First-principles data

formula & space group & system & functional & remark & result & measured \\
\hline
ordered Na$_{0.5}$K$_{0.5}$In$_{0.5}$Ga$_{0.5}$F$_{3}$ & F$\bar{4}$3m, no. 216 & +3% [001]/[110] shear strain & r2SCAN & without LO-TO splitting & top zone-centre optical mode 539 cm^-1 & - \\
BaLaCuO$_{4}$ & I4mm, no. 107 & - & PBEsol & - & atomic volume 13.7 Å³ per atom & - \\
SrLa$_{2}$Au & P4mm, no. 99 & - & HSE03 & doubtful & Fermi-surface average of v$_{F}$ 2.407 10⁵ m/s & - \\
Hf$_{2}$ZrIn$_{3}$ & Cmmm, no. 65 & - & r2SCAN & - & formation energy from the elements -0.32 eV per atom & - \\
CaZn$_{5}$S$_{4}$Se$_{2}$ & P3m1, no. 156 & - & PBEsol & - & reciprocal of the direction-averaged inverse hole effective mass 0.502 m_0 & - \\
SrPbP & P4/nmm, no. 129 & P = 1.5 GPa & r2SCAN & - & a 4.389 Å; unit-cell parameter c 9.087 Å; crystal density 6.181 g/cm³; mean nearest-neighbour (NN) spacing 2.696 Å; minimum first-shell distance around Pb 2.535 Å; longest center-to-vertex distance in the Pb coordination polyhedron 2.535 Å & - \\
ordered Sc$_{0.4}$In$_{0.2}$Al$_{0.4}$N & C2/m, no. 12 & +2% biaxial strain in (001), no Poisson relaxation & PBEsol & - & E$_{strained}$ − E$_{unstrained}$ 12.40 meV/atom; mean biaxial stress (tension positive) 9.116 GPa & - \\
KMg$_{4}$SbBi$_{2}$ & P4/mmm, no. 123 & - & SevenNet-l3i5 (machine-learned potential) & - & minimum optical phonon frequency ω$_{min}$ at the Γ point (imaginary modes negative) 25.75 cm^-1 & - \\
InN & P$\bar{6}$m2, no. 187 & - & r²SCAN+rVV10 & - & formation energy from the elements 0.40 eV per atom & InN (P63mc): formation enthalpy = -4.8 kcal/mol (298 K) \\
Mo$_{3}$TiC$_{4}$ & Cmmm, no. 65 & - & PBEsol & - & density of states within about 0.2 eV of the Fermi energy 0.497 states/eV per atom; Hill shear modulus 201.6 GPa; isotropic Young's modulus in the Voigt–Reuss–Hill (VRH) scheme 504.9 GPa; Voigt-Reuss-Hill Poisson ratio ν$_{VRH}$ 0.252; longitudinal sound speed in the polycrystalline material 8.759 km/s; transverse elastic wave velocity in the polycrystal 5.043 km/s & - \\
BaAlAs$_{2}$O$_{8}$ & P$\bar{3}$m1, no. 164 & cell parameters taken from BaAlP$_{2}$O$_{8}$ & HSE06 & - & density of states within about 0.4 eV of the Fermi energy 0.400 states/eV per atom & - \\
Li3InAl2S6 & I-4 & - & r2SCAN & - & minimum optical phonon frequency ω$_{min}$ at the Γ point (imaginary modes negative) 61.63 cm^-1; mean electronic dielectric constant ε$_{∞}$ 4.221; long-wavelength refractive index n$_{∞}$ averaged over polarisation directions 2.055; n$_{e}$ − n$_{o}$ 0.046 & - \\